Si(100)-(2×1), with one OH and one H on each dimer, and every OH on the same side of the row, surface Si atom (bonded to O and 2 Si, and to O of the adsorbate; 1.4 Å below the adsorbate-free surface's top heavy atom) beside reacted acetic acid (inserted into a surface Si-Si bond), coverage 0.85 per nm² / r²SCAN on r²SCAN+rVV10 geometries (remark: other products may be lower) / ground-state q$_{Bader}$(Si) 1.53 e / Bader atomic charge q(Si) in the core-hole final state, hole charge counted 0.85 e